First-principles data

the tetragonal MoSi2(110)/cubic GaAs(110) interface was studied in r2SCAN+rVV10, where its shortest interatomic distance across the interface equals 2.39 Å and its interface dipole equals -0.56 eV.
the tetragonal FePt(001)/cubic CdSe(100) interface was studied in r2SCAN+rVV10, where its shortest interatomic distance across the interface equals 2.51 Å and its interface dipole equals -1.63 eV.
Pbcn W2C(010) on Cmmm Ta5B6(010) was studied in r2SCAN+rVV10, where its shortest interatomic distance across the interface equals 1.62 Å.
the hexagonal WB2(0001)/rhombohedral CaSnF6(01-12) interface was studied in r2SCAN+rVV10, where its shortest interatomic distance across the interface equals 2.10 Å and its interface dipole equals 0.48 eV.
the tetragonal TaP(101)/trigonal BaZnO2(10-10) interface was studied in r2SCAN+rVV10, where its shortest interatomic distance across the interface equals 1.90 Å and its interface dipole equals 2.85 eV.
the hexagonal Nb3Te4(10-10)/tetragonal Si3Ge(110) [diamond structure (100)] interface was studied in r2SCAN+rVV10, where its shortest interatomic distance across the interface equals 2.53 Å and its interface dipole equals -1.18 eV.
the fcc Pb(100)/hexagonal BN(0001) interface was studied in r2SCAN+rVV10, where its shortest interatomic distance across the interface equals 3.65 Å and its interface dipole equals 0.44 eV.
Within r2SCAN+rVV10, the hexagonal MnAs(10-10)/tetragonal MgF2(100) interface is found to have a shortest interatomic distance across the interface of 2.77 Å and an interface dipole of -0.16 eV.
the L21 Co2FeAl(111)/hexagonal WSe2(0001) interface was studied in r2SCAN+rVV10, where its shortest interatomic distance across the interface equals 2.40 Å and its interface dipole equals -0.16 eV.
the chalcopyrite ZnSnSb2(100)/tetragonal InGaSb2(001) [zincblende (100)] interface, fit 3 was studied in r2SCAN+rVV10, where its shortest interatomic distance across the interface equals 2.64 Å.
the rhombohedral PdCoO2(01-15)/hexagonal CdSe(10-10) interface was studied in r2SCAN+rVV10, where its shortest interatomic distance across the interface equals 2.26 Å and its interface dipole equals -0.36 eV.
Within r2SCAN+rVV10, Pm-3m ThRh3(100) on F-43m GaP(110) is found to have a shortest interatomic distance across the interface of 2.19 Å and an interface dipole of -0.23 eV.
Within r2SCAN+rVV10, P63/mmc Ti(10-10) on R3c LiTaO3(11-20) is found to have a shortest interatomic distance across the interface of 1.97 Å and an interface dipole of 0.51 eV.
Within r2SCAN+rVV10, the TaN(10-11) (P-62m)/tetragonal WO3(001) interface is found to have a shortest interatomic distance across the interface of 2.03 Å and an interface dipole of -1.92 eV.
Within r2SCAN+rVV10, the MAX-phase V2GaC(0001)/rhombohedral AlF3(01-12) interface is found to have a shortest interatomic distance across the interface of 2.05 Å and an interface dipole of -1.21 eV.
the hexagonal YCu5(0001)/zinc-blende ZnTe(110) interface was studied in r2SCAN+rVV10, where its shortest interatomic distance across the interface equals 2.40 Å and its interface dipole equals 0.01 eV.